compound, symmetry, system, method, remark, result
ordered Ta₂W₀.₅Mo₀.₅(110) surface, "P4/mmm, #123", 4.5 Å film, PBEsol, -, electron work function 4.66 eV
La₂FeCoCGe₂, "Cm, #8", -, PBEsol, -, bulk modulus K 99 GPa
Ga₃NP₂, "I4̄m2, #119", "neutral V_P defect, 30-atom cell", PBEsol, -, theoretical largest eigenvalue gap in the neighborhood of the Fermi level 0.482 eV; theoretical HOMO-LUMO energy gap ΔE_HL 0.000 eV
ZrRuCoAl, "Imm2, #44", -, r2SCAN, -, length of lattice vector a 4.347 Å; cell parameter along the b axis 4.349 Å; c-axis lattice parameter 6.148 Å; crystal density 7.950 g/cm^3; mean distance to the closest neighbouring atom 2.662 Å; mean nearest-neighbour (NN) distance of zirconium for a coordination number of 8 2.662 Å
CuAl2-type FeGe₂, -, "Rh_Ge defect, 1 in 16", r2SCAN, -, length of lattice vector a 5.952 Å; c-axis lattice parameter 4.878 Å; ⟨d⟩ from the doped site to its 15 NNs 2.875 Å; atomic volume change ΔΩ/Ω_0 0.309 %
PtAg₅, "P4/mmm, #123", "neutral V_Ag defect (site 3 of 3), 24-atom cell", PBEsol, -, DOS within ~0.4 eV of E_F 0.410 states/eV per atom
Cu₂CdSnTe₄, "I4̄2m, #121", "Se_Te defect, 1 in 16", HSE06, doubtful: it includes the strain energy of another functional's geometry, energy of substitution -0.20 eV
MgLaAg, "P6̄2m, #189", -, r2SCAN, -, V/N 26.2 Å³/atom